Simulation summary

Ti$_{5}$Si$_{2}$Bi [Fmmm], As$_\text{Si}$, 1 in every 8 substituted; LDA (remark: doubtful: it includes the strain energy of another functional's geometry); ΔE$_{sub}$ -0.6 eV
(110) GaNaO$_{2}$ surface [I$\bar{4}$2d], 3.7 Å thin film; HSE06; mean NN distance 1.925 Å; film thickness t from the outermost nuclear positions 2.567 Å; minimum nearest-neighbour distance 1.845 Å